Calculated properties

melt-quenched amorphous InGaZnO4 (quench rate 3 K/ps), O atom (bonded to 1 Ga and 2 Zn at 1.82 to 1.90 Å), defect-free quenched configuration #2 by LAK on r2SCAN geometries (remark: such values missed their lab check; a learned potential made the glass) → nuclear quadrupole coupling constant C_Q of ¹⁷O 3.27 MHz